Computed values

Mn3Ni3Al2 (space group R3m, No. 160), compare: mixture by BEEF-vdW => BEEF-vdW formation energy -0.350 eV/atom, standard deviation σ_BEEF of the formation energy E_f 0.081 eV/atom, ensemble uncertainty of the reaction energy for formation from the competing phases 3 meV atom⁻¹, proportion of ensemble members predicting it to be more stable than the competing-phase mixture 0.00 %
WMo2Ni3Pd3 (space group Pmmn, No. 59), compare: mixture by BEEF-vdW => BEEF-vdW formation energy -0.026 eV/atom, standard deviation σ_BEEF of the formation energy E_f 0.053 eV/atom, ensemble uncertainty of the reaction energy for formation from the competing phases 17 meV atom⁻¹, proportion of ensemble members predicting it to be more stable than the competing-phase mixture 1 %
W7Re2B4C7 (space group P-6m2), compare: mixture by BEEF-vdW => BEEF-vdW formation energy -0.167 eV/atom, standard deviation σ_BEEF of the formation energy E_f 0.121 eV/atom, ensemble uncertainty of the reaction energy for formation from the competing phases 3 meV atom⁻¹, proportion of ensemble members predicting it to be more stable than the competing-phase mixture 0.00 %
Zr4As3 (space group I-43d, No. 220), compare: mixture by BEEF-vdW => BEEF-vdW formation energy -0.999 eV/atom, standard deviation σ_BEEF of the formation energy E_f 0.159 eV/atom, ensemble uncertainty of the reaction energy for formation from the competing phases 25 meV atom⁻¹, proportion of ensemble members predicting it to be more stable than the competing-phase mixture 5 %
Cs3Bi7O9Te3 (space group P63), compare: mixture by BEEF-vdW => BEEF-vdW formation energy -1.089 eV/atom, standard deviation σ_BEEF of the formation energy E_f 0.127 eV/atom, ensemble uncertainty of the reaction energy for formation from the competing phases 27 meV atom⁻¹, proportion of ensemble members predicting it to be more stable than the competing-phase mixture 13 %
SrNi4Sb2 (space group I4/mcm, No. 140), compare: mixture by BEEF-vdW => BEEF-vdW formation energy -0.343 eV/atom, standard deviation σ_BEEF of the formation energy E_f 0.108 eV/atom, ensemble uncertainty of the reaction energy for formation from the competing phases 65 meV atom⁻¹, proportion of ensemble members predicting it to be more stable than the competing-phase mixture 50 %
Ti2Fe4AlSb (space group P4/mmm, No. 123), compare: mixture by BEEF-vdW => BEEF-vdW formation energy -0.361 eV/atom, standard deviation σ_BEEF of the formation energy E_f 0.067 eV/atom, ensemble uncertainty of the reaction energy for formation from the competing phases 57 meV atom⁻¹, proportion of ensemble members predicting it to be more stable than the competing-phase mixture 93 %
NdFeSi (space group P4/nmm), compare: mixture by BEEF-vdW => BEEF-vdW formation energy -0.519 eV/atom, standard deviation σ_BEEF of the formation energy E_f 0.089 eV/atom, ensemble uncertainty of the reaction energy for formation from the competing phases 29 meV atom⁻¹, proportion of ensemble members predicting it to be more stable than the competing-phase mixture 77 %
Hf3Si4AsTe (space group Cmcm, No. 63), compare: mixture by BEEF-vdW => BEEF-vdW formation energy -0.598 eV/atom, standard deviation σ_BEEF of the formation energy E_f 0.166 eV/atom, ensemble uncertainty of the reaction energy for formation from the competing phases 70 meV atom⁻¹, proportion of ensemble members predicting it to be more stable than the competing-phase mixture 48 %
KPd2 (space group Fd-3m, No. 227), compare: elements by BEEF-vdW (remark: relaxed again to a volume 9% larger than its try's) => BEEF-vdW formation energy -0.085 eV/atom, standard deviation σ_BEEF of the formation energy E_f 0.183 eV/atom
Zr2FeH5 (space group P4/ncc), compare: mixture by BEEF-vdW => BEEF-vdW formation energy -0.309 eV/atom, standard deviation σ_BEEF of the formation energy E_f 0.080 eV/atom, ensemble uncertainty of the reaction energy for formation from the competing phases 20 meV atom⁻¹, proportion of ensemble members predicting it to be more stable than the competing-phase mixture 1 %
Ca2AgZn3As4 (space group P-3m1, No. 164), compare: mixture by BEEF-vdW => BEEF-vdW formation energy -0.560 eV/atom, standard deviation σ_BEEF of the formation energy E_f 0.109 eV/atom, ensemble uncertainty of the reaction energy for formation from the competing phases 8 meV atom⁻¹, proportion of ensemble members predicting it to be more stable than the competing-phase mixture 0.00 %
Nd3Pt2 (space group R-3, No. 148), compare: mixture by BEEF-vdW => BEEF-vdW formation energy -0.934 eV/atom, standard deviation σ_BEEF of the formation energy E_f 0.147 eV/atom, ensemble uncertainty of the reaction energy for formation from the competing phases 6 meV atom⁻¹, proportion of ensemble members predicting it to be more stable than the competing-phase mixture 28 %
Mg2Zr6N9 (space group C2/m, No. 12), compare: mixture by BEEF-vdW => BEEF-vdW formation energy -1.423 eV/atom, standard deviation σ_BEEF of the formation energy E_f 0.246 eV/atom, ensemble uncertainty of the reaction energy for formation from the competing phases 9 meV atom⁻¹, proportion of ensemble members predicting it to be more stable than the competing-phase mixture 1 %
NdOsSi3 (space group I4mm, No. 107), compare: mixture by BEEF-vdW => BEEF-vdW formation energy -0.576 eV/atom, standard deviation σ_BEEF of the formation energy E_f 0.136 eV/atom, ensemble uncertainty of the reaction energy for formation from the competing phases 32 meV atom⁻¹, proportion of ensemble members predicting it to be more stable than the competing-phase mixture 45 %
Zr2NiSi4SbTe (space group Cmmm, No. 65), compare: mixture by BEEF-vdW => BEEF-vdW formation energy -0.533 eV/atom, standard deviation σ_BEEF of the formation energy E_f 0.159 eV/atom, ensemble uncertainty of the reaction energy for formation from the competing phases 44 meV atom⁻¹, proportion of ensemble members predicting it to be more stable than the competing-phase mixture 18 %
SmMgSi (space group I4/mmm, No. 139), compare: mixture by BEEF-vdW => BEEF-vdW formation energy -0.532 eV/atom, standard deviation σ_BEEF of the formation energy E_f 0.089 eV/atom, ensemble uncertainty of the reaction energy for formation from the competing phases 29 meV atom⁻¹, proportion of ensemble members predicting it to be more stable than the competing-phase mixture 11 %
LaNiSb (space group P63/mmc, No. 194), compare: mixture by BEEF-vdW => BEEF-vdW formation energy -0.869 eV/atom, standard deviation σ_BEEF of the formation energy E_f 0.142 eV/atom, ensemble uncertainty of the reaction energy for formation from the competing phases 82 meV atom⁻¹, proportion of ensemble members predicting it to be more stable than the competing-phase mixture 64 %
Y7Th2C3N3F6 (space group Cm, No. 8), compare: mixture by BEEF-vdW => BEEF-vdW formation energy -2.226 eV/atom, standard deviation σ_BEEF of the formation energy E_f 0.212 eV/atom, ensemble uncertainty of the reaction energy for formation from the competing phases 10 meV atom⁻¹, proportion of ensemble members predicting it to be more stable than the competing-phase mixture 2 %
MoIr (space group P4/mmm), compare: structure by BEEF-vdW => BEEF-vdW formation energy -0.296 eV/atom, standard deviation σ_BEEF of the formation energy E_f 0.046 eV/atom, uncertainty in the energy above the trial's reported lower-energy polymorph 6 meV atom⁻¹, percentage of ensemble members favoring it over the trial's reported lower-energy structure 0.00 %
Hf6IrGa2 (space group P-62m, No. 189), compare: mixture by BEEF-vdW => BEEF-vdW formation energy -0.461 eV/atom, standard deviation σ_BEEF of the formation energy E_f 0.063 eV/atom, ensemble uncertainty of the reaction energy for formation from the competing phases 12 meV atom⁻¹, proportion of ensemble members predicting it to be more stable than the competing-phase mixture 3 %